r2SCAN meta-GGA run on silica in P3_121, #152, alpha-quartz form, pure shear stress on (0001) along [-12-10], cell otherwise relaxed (remark: the indices depend on the axes' setting, which may be turned 180° about c from the usual one) finished: distance between the Si-O neighbours that the load stretches most (at 0% shear strain) = 1.613 Å, distance between the Si-O neighbours that the load stretches most (at 1.4% shear strain) = 1.614 Å, distance between the Si-O neighbours that the load stretches most (at 3.5% shear strain) = 1.617 Å, distance between the Si-O neighbours that the load stretches most (at 7% shear strain) = 1.622 Å, distance between the Si-O neighbours that the load stretches most (at 10.5% shear strain) = 1.627 Å